{"formula": "3C-silicon carbide", "sg": "F4̄3m, No. 216", "case": "uniaxially strained by +1% along [110]", "xc": "LDA (VWN)", "hole effective mass (harmonic mean over directions) [m₀]": 0.499, "measured": "unstrained SiC (3C, F-43m): hole mass 0.45 m_e"}
{"formula": "Sr₂HfTiO₆", "sg": "Pmm2, No. 25", "xc": "PBE", "remark": "doubtful", "hole effective mass (harmonic mean over directions) [m₀]": 1.252}
{"formula": "Sn₂InTaO₆", "sg": "P4/mmm, No. 123", "xc": "PBE", "remark": "doubtful", "hole effective mass (harmonic mean over directions) [m₀]": 0.733}
{"formula": "otavite (cadmium carbonate)", "sg": "R3̄c, No. 167", "xc": "PBEsol", "hole effective mass (harmonic mean over directions) [m₀]": 1.643}